Computed values

According to DFT (r2SCAN), 14H-SiC (P3m1) (+1.5% biaxial strain in the (10-10) plane) has a calculated smallest direct gap of 3.296 eV. Experiment gives unstrained SiC (cubic, F-43m) a smallest direct gap of 6.0 eV (300 K). According to DFT (r2SCAN), SnSi3O8 (#5) has a calculated smallest direct gap of 4.063 eV.